Computed values

compound, system, method, remark, "monolayer thickness (from the uncoated surface's top atom to the molecules', not counting H) [Å]"
"Si(111), with one OH on each top Si atom", "ordered monolayer of the aminosilane C10H17NSi (O-H* + R-SiMe2(NMe2) → O-SiMe2R* + HNMe2, R = phenyl), 3.13 molecules/nm², 2 per cell", rev-vdW-DF2, this kind of calculation missed its lab check; includes a rearrangement of the surface, 5.3
"bare tetragonal SrTiO3(001), TiO2-ended", "ordered monolayer of the alcohol C4H10O (R-OH → RO* + H*, R = butyl, H* on a surface anion), 4.95 molecules per nm², 3 per cell", rev-vdW-DF2, "this kind of calculation missed its lab check; protons moved, so the layer isn't quite the equation's product", 6.0